compound; symmetry; method; result
KTlAu2I4; I222; PET-OMAD-S (machine-learned potential); formation energy -0.61 eV atom⁻¹
tetragonal MgY2SiN4; I-42m; r²SCAN; "C13 118.4 GPa; C33 129.1 GPa; C44 47.44 GPa; ν_VRH 0.372; longitudinal sound speed in the polycrystalline material 6.508 km/s; transverse elastic wave velocity in the polycrystal 2.936 km/s"